Simulation summary

Calculations on tetragonal Ag1 In3 Te4 (space group P-4m2) with r2SCAN and r2SCAN+rVV10 (remark: has imaginary modes) yield an electronic permittivity of 9.87, a refractive index of 3.14, a birefringence of 0.525, a reflectance below the gap of 0.267, an electronic polarisability of 53.2 Å³ per formula unit and a highest polar longitudinal frequency of 186 cm-1.

Calculations on electrons in Ca2GeS3 (space group Immm) with HSE06 + SOC yield a Seebeck coefficient at 600 K (doping 1e+18 per cm³) of -596 μV/K, a Seebeck coefficient at 600 K (doping 1e+19 per cm³) of -398 μV/K, a Seebeck coefficient at 600 K (doping 1e+20 per cm³) of -207 μV/K and a Seebeck coefficient at 600 K (doping 1e+21 per cm³) of -70 μV/K.